Calculated properties

Within hybrid DFT (HSE06), the Ag_Zn defect (9-fold site) in Pt2Zn3Sn2 [No. 194] (on 1 of 18 sublattice sites) (remark: doubtful: it includes the strain energy of another functional's geometry) is found to have a substitution energy E_sub of 0.91 eV. Within DFT (r2SCAN), the neutral v_Ru defect in RuPt [No. 166] (32-atom supercell) is found to have an average outward relaxation of the first-neighbor shell around the defect of -0.003 Å and a greatest distance moved by any host atom of 0.044 Å. Ca2Ir2GeSi [P4mm] was studied in DFT (PBEsol), where its electronic DOS in a window of about ±0.4 eV centered on the Fermi energy equals 0.482 states/eV per atom. Within hybrid DFT (HSE06), a neutral P vacancy (site 1 of 2) in B4P3Sb [Amm2] (64-atom cell, from the pure elements) (remark: doubtful: it includes the strain energy of another functional's geometry) is found to have a defect formation energy of 2.73 eV.